* hydroxylated m-ZrO2(-111) slab with 4.5 bridge-bonded OH per nm² of surface, Zr atom (in C6H18N3O3Zr; bonded to 3 N, and to 2 O of the surface) of the adsorbed product of the step O-Zr(NMe2)3* + O3 → O-Zr(NMe2)2(NMeCH2-OOOH)* (earlier: Zr(NMe2)4 binds at O-H and loses NMe2 as HNMe2), adsorbate coverage of 0.75 per nm²: r2SCAN on r2SCAN+rVV10 geometries (remark: the product may have lower forms) net Bader charge of the zirconium atom in the ground state 2.43 e, net Bader charge of the core-ionized zirconium atom, core-hole charge included 2.38 e, extra electrons in the adsorbate's Bader volumes with the core hole relative to the ground state (overestimate of charge transfer) 0.41